Calculated properties

[GGA-PBEsol] Ni substituting for Si at the coincidence interface of C54 TiSi2(001) with Si-terminated 3C-SiC(111), one solute atom per 0.59 nm², matched at 3:7 surface cells, rotated by 10.7°, SiC strained by 1.6% and 1%, with a the shortest axis and c the longest (remark: the same calculation in r2SCAN missed its lab check; an idealized interface, with no sites tried inside the SiC): ΔW_sep per solute atom (Rice-Wang), solute on the TiSi2 fracture surface, negative for embrittlement = 0.22 eV